## K2Li4BiAs (space group Pmm2)
WC results
remark: doubtful: it includes the strain energy of another functional's geometry
E_mix (ref. KLi2As and KLi2Bi, both Pmmn): 11.03 meV/atom